HSE06 predicts that CrB-type ScSi in Cmcm (at 7.5 GPa) has a volume of 17 Å³/atom.
SevenNet-l3i5 (machine-learned potential) gives orthorhombic SnGe2SiO8 in Immm, #71 a volume of 10 Å³/atom.
PET-OMAD-S+D3(BJ) (machine-learned potential) predicts that tetragonal Al2SSe2 in I41md, #109 has a volume of 25 Å³/atom.
LDA predicts that rhombohedral In4Al3Sb4As3 in R3m, #160 has a volume of 29 Å³/atom.
PBEsol gives Cd2Zn3Se5 in R3m a volume of 25 Å³/atom.
LDA predicts that Mo6IrPt in Pm-3 has a volume of 15 Å³/atom.
LDA gives tetragonal SrMgCuSi2 in I-4m2, #119 a volume of 19 Å³/atom.
HSEsol gives trigonal Hf2Ti2O in P-3m1, #164 a volume of 16 Å³/atom.